DFT results

orthorhombic Ru2TiCrSrBa2KO12 (space group Cmme, orthorhombic) (elements: Cr and Ti) was studied in r2SCAN, where its lowest Cr–Ti antisite pair formation energy equals 0.25 eV.